First-principles data

Calculations on Co_1 on Al(111) (unreacted with the surface) with r²SCAN+rVV10 (remark: this method missed its lab check) yield a −E_ads, relative to the free atom (positive for stable adsorption) of 3.16 eV. With DFT (PBEsol), we obtain for a single Ni atom adsorbed on the pristine β-Si₃N₄(0001) surface (unreacted with the surface) (remark: the same calculation in r2SCAN+rVV10 missed its lab check; the surface is metastable, as it has a lower form) a −E_ads, relative to the free atom (positive for stable adsorption) of 5.12 eV. With HSE06+D3(BJ)//r²SCAN+rVV10, we obtain for a single Mo adatom on monolayer h-BN (unreacted with the surface) (remark: the same calculation in r2SCAN+rVV10 missed its lab check) a −E_ads, relative to the free atom (positive for stable adsorption) of 0.38 eV. With r²SCAN+rVV10, we obtain for the magnesium adatom on graphene (unreacted with the surface) (remark: this method missed its lab check) a −E_ads, relative to the free atom (positive for stable adsorption) of 0.14 eV. With HSE06+D3(BJ)//r²SCAN+rVV10, we obtain for a single Ag adatom on bare monoclinic HfO2(-111) (unreacted with the surface) (remark: the same calculation in r2SCAN+rVV10 missed its lab check) a −E_ads, relative to the free atom (positive for stable adsorption) of 0.81 eV. With HSE06+D3(BJ)//r²SCAN+rVV10, we obtain for a single Ru adatom on α-cristobalite SiO2(101) with 4.9 single silanols per nm² (unreacted with the surface) (remark: the same calculation in r2SCAN+rVV10 missed its lab check; may include a change of the surface itself; rests on an intact structure that is metastable against reacting with the surface) a −E_ads, relative to the free atom (positive for stable adsorption) of 0.50 eV. Calculations on Co/InP(110) (single adatom, bare surface) (not restricted to non-reactive adsorption) with r²SCAN+rVV10 (remark: this method missed its lab check; an atom lies within the surface; it reacts with the surface, and a lower structure may well be missing) yield a −E_ads, relative to the free atom (positive for stable adsorption) of 2.96 eV. With rev-vdW-DF2, we obtain for Au/GaAs(110) (single adatom, bare surface) (unreacted with the surface) (remark: the same calculation in r2SCAN+rVV10 missed its lab check) a −E_ads, relative to the free atom (positive for stable adsorption) of 2.25 eV. Calculations on a single Al atom adsorbed on the pristine β-Mo₂N(001) surface (unreacted with the surface) with RPBE (remark: the same calculation in r2SCAN+rVV10 missed its lab check) yield a −E_ads, relative to the free atom (positive for stable adsorption) of 3.22 eV. With r²SCAN+rVV10, we obtain for a single Mo adatom supported on a MoS₂ monolayer sheet (unreacted with the surface) (remark: this method missed its lab check) a −E_ads, relative to the free atom (positive for stable adsorption) of 1.16 eV. With RPBE, we obtain for a single Cu adatom on W(110) (unreacted with the surface) (remark: the same calculation in r2SCAN+rVV10 missed its lab check) a −E_ads, relative to the free atom (positive for stable adsorption) of 3.07 eV. With rev-vdW-DF2, we obtain for a single Ta atom adsorbed on the H-passivated Si(100)-2×1 surface with one H per dimer atom (not restricted to non-reactive adsorption) (remark: the same calculation in r2SCAN+rVV10 missed its lab check; it reacts with the surface, and a lower structure may well be missing) a −E_ads, relative to the free atom (positive for stable adsorption) of 5.02 eV. With r²SCAN+rVV10, we obtain for Cu/MgO(100) (single adatom, bare surface) (unreacted with the surface) (remark: this method missed its lab check) a −E_ads, relative to the free atom (positive for stable adsorption) of 1.36 eV. With RPBE, we obtain for Ag/ZrN(100) (single adatom, bare surface) (unreacted with the surface) (remark: the same calculation in r2SCAN+rVV10 missed its lab check) a −E_ads, relative to the free atom (positive for stable adsorption) of 1.47 eV. With RPBE, we obtain for a single Ti adatom on θ-TaN(0001), with a full layer of NH in the places of the next N (not restricted to non-reactive adsorption) (remark: the same calculation in r2SCAN+rVV10 missed its lab check; it reacts with the surface, and a lower structure may well be missing; an idealized termination) a −E_ads, relative to the free atom (positive for stable adsorption) of 6.16 eV. Calculations on Au/TaC(100) (single adatom, bare surface) (unreacted with the surface) with r²SCAN+rVV10 (remark: this method missed its lab check) yield a −E_ads, relative to the free atom (positive for stable adsorption) of 2.91 eV. Calculations on a single Al adatom supported on a WSe₂ monolayer sheet (unreacted with the surface) with r²SCAN+rVV10 (remark: this method missed its lab check; the program warned about an electronic state) yield a −E_ads, relative to the free atom (positive for stable adsorption) of 1.00 eV. Calculations on Rh_1/α-Al₂O₃(0001) (adatom on the bare support) (unreacted with the surface) with rev-vdW-DF2 (remark: the same calculation in r2SCAN+rVV10 missed its lab check) yield a −E_ads, relative to the free atom (positive for stable adsorption) of 2.30 eV. With RPBE, we obtain for a single Cu atom adsorbed on clean orthorhombic NiSi(010) (Pnma axes, b shortest) (not restricted to non-reactive adsorption) (remark: the same calculation in r2SCAN+rVV10 missed its lab check; it reacts with the surface, and a lower structure may well be missing; the thin slab distorts; the surface is metastable, as it has a lower form) a −E_ads, relative to the free atom (positive for stable adsorption) of 3.20 eV. Calculations on Sb_1 on Mo(110) (unreacted with the surface) with r²SCAN+rVV10 (remark: this method missed its lab check) yield a −E_ads, relative to the free atom (positive for stable adsorption) of 4.86 eV. Calculations on a single ruthenium adatom supported on monolayer PtSe₂ in the 1T phase (unreacted with the surface) with rev-vdW-DF2 (remark: the same calculation in r2SCAN+rVV10 missed its lab check) yield a −E_ads, relative to the free atom (positive for stable adsorption) of 3.50 eV. Calculations on In_1 on Ta(110) (unreacted with the surface) with r²SCAN+rVV10 (remark: this method missed its lab check) yield a −E_ads, relative to the free atom (positive for stable adsorption) of 3.17 eV. Calculations on Al_1 on Ti(0001) (unreacted with the surface) with RPBE (remark: the same calculation in r2SCAN+rVV10 missed its lab check; the slab's magnetism may be an artefact) yield a −E_ads, relative to the free atom (positive for stable adsorption) of 3.26 eV. Calculations on a single Ni adatom supported on a MoSe₂ monolayer sheet (unreacted with the surface) with r²SCAN+rVV10 (remark: this method missed its lab check) yield a −E_ads, relative to the free atom (positive for stable adsorption) of 2.84 eV. Calculations on a single Mo adatom on bare Si0.5Ge0.5(100), with buckled dimers (p(2×2)) (unreacted with the surface) with rev-vdW-DF2 (remark: the same calculation in r2SCAN+rVV10 missed its lab check; may include a change of the surface itself; rests on an intact structure that is metastable against reacting with the surface) yield a −E_ads, relative to the free atom (positive for stable adsorption) of 4.48 eV. Calculations on a single Ni adatom supported on a WS₂ monolayer sheet (unreacted with the surface) with rev-vdW-DF2 (remark: the same calculation in r2SCAN+rVV10 missed its lab check; the program warned about an electronic state) yield a −E_ads, relative to the free atom (positive for stable adsorption) of 3.17 eV. With r²SCAN+rVV10, we obtain for a single Ir adatom on bare TiN(100) (unreacted with the surface) (remark: this method missed its lab check) a −E_ads, relative to the free atom (positive for stable adsorption) of 4.67 eV. With r²SCAN+rVV10, we obtain for an isolated platinum adatom on Ru(0001) at full hydrogen coverage of the fcc hollows (not restricted to non-reactive adsorption) (remark: this method missed its lab check; it reacts with the surface, and a lower structure may well be missing) a −E_ads, relative to the free atom (positive for stable adsorption) of 4.67 eV. With rev-vdW-DF2, we obtain for a single Ta adatom on clean Ge(100)-p(2×2) with buckled dimers (not restricted to non-reactive adsorption) (remark: the same calculation in r2SCAN+rVV10 missed its lab check; may include a change of the surface itself; it reacts with the surface, and a lower structure may well be missing) a −E_ads, relative to the free atom (positive for stable adsorption) of 6.62 eV. With DFT (PBEsol), we obtain for Mo_1/α-MoO₃(010) (adatom on the bare support) (unreacted with the surface) (remark: the same calculation in r2SCAN+rVV10 missed its lab check) a −E_ads, relative to the free atom (positive for stable adsorption) of 5.84 eV. With DFT (PBEsol), we obtain for Cu/TiC(100) (single adatom, bare surface) (unreacted with the surface) (remark: the same calculation in r2SCAN+rVV10 missed its lab check) a −E_ads, relative to the free atom (positive for stable adsorption) of 2.63 eV. With rev-vdW-DF2, we obtain for a single Cu adatom on bare bixbyite In2O3(111) (unreacted with the surface) (remark: the same calculation in r2SCAN+rVV10 missed its lab check) a −E_ads, relative to the free atom (positive for stable adsorption) of 2.69 eV.